First-principles data

Crystal, Case, Theory, Remark, Shortest bond length Ru-Ru [Å], Longest bond length Ru-Ru [Å], Shortest bond length Ru-C (to the adsorbate) [Å], Longest bond length Ru-C (to the adsorbate) [Å]
clean Ru(0001) surface, "surface Ru atom (bonded to 9 Ru, and to 2 C of the adsorbate; 0.1 Å above the adsorbate-free surface's top heavy atom; one of 2 alike) beside intact adsorbed thiophene, surface concentration Γ = 0.99 nm⁻²", r2SCAN+rVV10, "at best metastable, as a reacted form is lower", 2.67, 2.75, 2.14, 2.26